With r2SCAN meta-GGA, we obtain for Au4 Rh1 Y5(110) (P4/mmm, no. 123) (film 10.0 angstroms in thickness) (remark: doubtful) a density of states within about 0.2 eV of the Fermi level of 0.695 states/eV per atom.

Calculations on the (11-20) surface of ZrNbCAs (P-3m1) (5.0 Å film) with DFT (PBEsol) yield a density of states within about 0.2 eV of the Fermi level of 0.563 states/eV per atom.